First-principles data

Formula, Space group, Case, Method, Remark, Workfunction [eV]
rhombohedral HfZrSe4(11-20), #166, 4.9 Å thick film, GGA-PBEsol, -, 4.9
monoclinic WMoAs2I2, #6, "2D sheet, number of layers: 2", DFT-LDA, doubtful, 3.4